First-principles data

| Crystal | Symmetry | System | Functional | Remark | Result |
|---|---|---|---|---|---|
| amorphous multicomponent oxide with In, Ga and Zn cations in a mole ratio of 1:4:1 | - | Ga atom (bonded to 5 O at 1.87 to 2.04 Å) (the lower in coupling of 2 such), quenched sample no. 1, free of defects | HSE06 on r2SCAN geometries | such values missed their lab check; a learned potential made the glass | ⁷¹Ga quadrupolar coupling constant C_Q -14.4 MHz |
| pair of neutral C and Hf atoms in vacuum | - | most stable electronic state found | scalar-relativistic r2SCAN | - | gap from the lowest to the next electron configuration found with the atoms 0.5 Å apart 0.66 eV; gap from the lowest to the next electron configuration found with the atoms 0.6 Å apart 0.12 eV; gap from the lowest to the next electron configuration found with the atoms 0.7 Å apart 0.47 eV; gap from the lowest to the next electron configuration found with the atoms 0.8 Å apart 0.92 eV; gap from the lowest to the next electron configuration found with the atoms 0.9 Å apart 0.74 eV; gap from the lowest to the next electron configuration found with the atoms 1 Å apart 0.18 eV |
| amorphous TiO2 with 4.1 OH per nm² | - | MoCl5 adsorbed on a full inhibitor layer of acetylacetone (enol) (bound by Hacac + OH* → C5H7O2* + H2O; 2.0 per nm²), less one molecule per cell,, 1.46 nm² cell | r2SCAN+rVV10 | not checked against measurements; one patch of a glass that a learned potential made | molecular adsorption energy (negative if bound) -1.20 eV |
| aqueous reaction Si(NH2)F2-NHSiH3 + HF + H3O⁺ (Si–N cleavage, silicon nitride cluster model) | - | 1 M pre-complexed etchant, +3 explicit H2O, associative route | ωB97M-V/C-PCM//B3LYP-D4 | this method missed its lab check | Int3 adduct free energy vs. free reactants (25 °C) -54.2 kJ/mol; Gibbs energy of the fourth transition state relative to the separated reactants (Si-F forms and 2 H transfers, 25 °C) -35.2 kJ/mol; ΔG of adduct intermediate IM4 with respect to the separate reactants at 25 °C -99.9 kJ/mol; relative Gibbs energy of transition state 5 (Si–N scission, 25 °C, separated reactants = 0) -49.0 kJ/mol; ΔG(separated reactants → product complex) at 25 °C -117.7 kJ/mol |
| TiN(111), with a full layer of O in the places of the next N, and H on one O in three, carrying the product of Mo(CO)6 → Mo(CO)5* + CO | - | H2 adsorbed, in-plane cell area 0.93 nm², pressure of the gas 10 Pa | transition-state theory on optB88-vdW//r2SCAN+rVV10 | not checked against measurements; the precursor's own reaction is doubtful | lg θeq for molecular adsorption at 250 °C, with no reactions considered -7.5 |
| amorphous Al2O3 with 7.2×10¹⁴ OH/cm² | - | MoCl5 adsorbed on a full inhibitor layer of butanoic acid (bound by nPrCOOH + OH* → C4H7O2* + H2O; 4.5 per nm²), less one molecule per cell,, surface cell area 1.11 nm² | transition-state theory on HSE06-D3(BJ)//r2SCAN+rVV10 | not checked against measurements; one patch of a glass that a learned potential made; the reference layer relaxed to a lower form; the slab has a lower form; with estimated vibrations | Arrhenius desorption activation energy of the intact molecule at 400 °C 1.47 eV; common logarithm of k_des in s⁻¹ for the molecularly adsorbed species leaving intact at 250 °C 3.0; common logarithm of k_des in s⁻¹ for the molecularly adsorbed species leaving intact at 400 °C 6.2; common logarithm of k_des in s⁻¹ for the molecularly adsorbed species leaving intact at 550 °C 8.1 |
| gas-phase bond cleavage in AsHF2⁻ yielding AsF2 + H⁻ | - | - | ωB97M-V//ωB97X-D3(BJ) | not checked against measurements | dissociation energy D_0 2.86 eV |
| surface reaction CH3N(CH3)CH2CN(CH3)CH3_ads → CH3N(CH3)CCH2_ads + N(CH3)2_ads at the Al/Ni-terminated (110) surface of NiAl | - | - | harmonic transition-state theory on RPBE//rev-vdW-DF2 | - | log10(kf/s⁻¹) at 200 °C 9.2; log10(kf/s⁻¹) at 300 °C 10.1; log10(kf/s⁻¹) at 400 °C 10.8; log10 of the reverse rate coefficient in s⁻¹ per surface site at 300 °C, for unit coverages of the reacting species 7.2 |
| tantalum hemicarbide (Ta2C) | P-3m1 | Ag diffusion by exchange with a vacancy, at a Ta lattice site with a paired Ta vacancy, rich limits bounded by the pure elements or by spontaneously forming vacancies, no competing compounds included | optB86b-vdW on r2SCAN geometries | the same calculation in r2SCAN missed its lab check; diffusion in real samples may be far faster | activation energy of diffusion with equilibrium vacancies, Ta-rich 7.62 eV; activation energy of diffusion with equilibrium vacancies, C-rich 6.63 eV |
| monoclinic hafnia | P21/c | Co in an interstitial position, lowest-energy structure taken separately for each charge | r2SCAN meta-GGA | the supercell may bias an open shell's anisotropy; not checked against measurements | minimum eigenvalue of the elastic dipole tensor P(q = +2), electron chemical potential at the VBM (positive for a defect that expands the host) 1.0 eV; elastic dipole P_mid (intermediate eigenvalue, positive for outward expansion of the crystal), charge +2, EF = VBM 7.5 eV; P1 in the +2 charge state for EF = Ev (elastic dipole principal values ordered P1 ≥ P2 ≥ P3, positive for dilatation of the crystal) 12.1 eV |
| acid dissociation [B(HO2)(OH)3]⁻ ⇌ [B(O2)(OH)3]²⁻ + H⁺ in aqueous solution | - | ligand, in any protonation state: peroxide | PBE0-D3(BJ)/SMD//B3LYP-D4 with no outer waters and a literature proton hydration energy | the same calculation in ωB97M-V/SMD missed its lab check; the method's mean absolute error on like measurements is 4.1 log units | −log Ka at 25 °C 25.6 |
| gas-phase dissociation InH3(py)⁺ (in loosely held pieces) → InH2(py) + H⁺ | - | py: pyridine | ωB97M-V//ωB97X-D3(BJ) | not checked against measurements | dissociation energy D_0 9.20 eV |
| Fd-3m Si_(1−x)B_x with x = 1.85% (9.2×10²⁰ substitutional B atoms per cm³) | - | neutral dopants on a regular lattice, r2SCAN cell of the dopant-free crystal, SOC off | HSE06 on r2SCAN geometries | not checked against measurements | dopant scattering strength for holes 0.38 eV from the band edge at scattering vector 0.67 Å⁻¹, as rms matrix element times cell volume 12 eV Å³ |
| CH3 adsorbed on Al-terminated RuAl(100) precovered with 16.7 O per nm² | - | 1.07 nm² cell | RPBE//rev-vdW-DF2 | the same calculation in rev-vdW-DF2 missed its lab check on clean surfaces; the surface itself rearranges; the layer rearranges into a lower form than its reference; an adsorbed state may be short-lived; the layer has a lower arrangement that the search missed | adsorption energy ΔE_ads (exothermic negative) 0.15 eV; change in E_ads with respect to the pristine surface (positive = less strongly bound) 2.19 eV |
| CuAu-I Ga0.5Al0.5As | - | W substituting for Ga, atomically ordered alloy | r2SCAN meta-GGA | the spin is unsure | unpaired-spin count for q = +1 2; m_loc(W), q = +1, PAW-sphere projection 1.62 μ_B |
| gas-phase bond cleavage in POCl3⁻ yielding POCl2 + Cl⁻ | - | - | ωB97M-V//ωB97X-D3(BJ) | not checked against measurements | dissociation energy D_0 1.75 eV |